compound & case & method & remark & log10(θ) at adsorption-desorption equilibrium for the intact molecule, 250 °C, reactions ignored \\
\hline
bare TiN(100) & Mo(CO)6 adsorbed on a full inhibitor layer of butanoic acid (bound by nPrCOOH → C4H7O2* + ½ H2; 5.6 per nm²), less one molecule per cell,, 1.78 nm² cell, gas at 10 Pa & transition-state theory on optB88-vdW//r²SCAN+rVV10 & not checked against measurements; with estimated vibrations & -8.1 \\
α-cristobalite SiO2(101) with 4.9 Si-H per nm² & bis(ethylbenzene)molybdenum adsorbed, 1.63 nm² cell, gas at 10 Pa & transition-state theory on ωB97M-V//r²SCAN+rVV10 & not checked against measurements & -8.2 \\
clean W(110) & HfCl4 adsorbed on a full inhibitor layer of pinacolborane (bound by HBpin → BC6H12O2* + ½ H2; 2.7 per nm²), 1.48 nm² surface unit cell, gas-phase pressure of 10 Pa & transition-state theory on r²SCAN+rVV10 & not checked against measurements; it binds more strongly between the inhibitors; rates may be too high at low temperature; with estimated vibrations & -9.3 \\
Ru(0001) with O adatoms occupying 25% of the hcp hollow sites in a (2×2) array & HfCl4 adsorbed on a full inhibitor layer of aniline (bound by aniline → C6H6N* + ½ H2; 4.0 per nm²), 1.76 nm² surface unit cell, gas-phase pressure of 10 Pa & transition-state theory on optB88-vdW//r²SCAN+rVV10 & not checked against measurements; with estimated vibrations & -8.6 \\
a-HfO2 (6.7 OH/nm²) & dimethylbis(methylcyclopentadienyl)hafnium adsorbed on a full inhibitor layer of acetylacetone (enol) (bound by Hacac + OH* → C5H7O2* + H2O; 3.3 per nm²), less one molecule per cell,, 1.19 nm² surface unit cell, gas-phase pressure of 10 Pa & transition-state theory on HSE06-D3(BJ)//r²SCAN+rVV10 & not checked against measurements; one patch of a glass that a learned potential made; with estimated vibrations & -7.7 \\
clean Cu(111) & triisobutylaluminium adsorbed, 1.48 nm² surface unit cell, gas-phase pressure of 10 Pa & transition-state theory on optB88-vdW//r²SCAN+rVV10 & not checked against measurements & 0.0 \\